| Crystal | Symmetry | Case | Method | Remark | Result |
|---|---|---|---|---|---|
| Zr6CN2 | P-31m, no. 162 | (10-10) slab, slab thickness = 4.9 Å | r2SCAN+SOC | doubtful: it includes the strain energy of another functional's geometry | surface energy 1.99 J/m² |
| U2RhC2 | I4/mmm, no. 139 | (001) slab, slab thickness = 12.3 Å | optB86b-vdW | doubtful: it includes the strain energy of another functional's geometry | surface energy 2.36 J/m² |
| In5Ga2As7 | P1 | neutral In-on-As antisite (site 4 of 7), 28-atom cell, from the pure elements | r2SCAN meta-GGA | doubtful | ΔE_f 2.32 eV |
| Ga3AlNP3 | P3m1, no. 156 | neutral Ga_i, supercell of 32 atoms | DFT-LDA | - | calculated energy gap between occupied and unoccupied states 0.000 eV |
| La3Pd2Ag | R-3c | neutral La-on-Ag antisite, 24-atom cell, from the pure elements | DFT (PBEsol) | - | ΔE_f 0.93 eV |
| Ti3In2 | - | (10-11) film, about 8 Å thick ({411} on the underlying cubic axes) | r2SCAN meta-GGA | - | near-Fermi-level density of states (DOS, window half-width ≈ 0.2 eV) 0.643 states/eV per atom; spin polarisation near the Fermi level 9.75 %; maximum site-projected spin moment 0.884 Bohr magnetons |
| Y3Sc2 | R-3m, no. 166 | - | DFT (PBEsol) | without LO-TO splitting | highest-frequency Γ mode without LO–TO splitting 172 cm-1 |
| La3RhAu | Cmcm, no. 63 | (100) slab, slab thickness = 8.2 Å | r2SCAN meta-GGA | - | workfunction 2.81 eV |
| BaCu2Al | P63/mmc, no. 194 | - | PET-OMat-S (machine-learned potential) | - | formation energy per atom -0.19 eV per atom |
| CoPd3 | R-3m, no. 166 | (11-20) slab, slab thickness = 5.4 Å | DFT (PBEsol) | - | average nearest-neighbour interatomic distance 2.484 Å; film thickness measured between the outermost atomic centers 4.019 Å; shortest interatomic contact 2.313 Å |
| TiAgF6 | P-1, no. 2 | - | WC | - | maximum site-projected spin moment 0.572 Bohr magnetons |
| ZrTiSi | - | (001)-oriented film, thickness t ≈ 7 Å (ordered-cell indices), Hf substitution at the outermost Zr sites | HSE06 hybrid DFT | - | calculated E_gap 0.00 eV |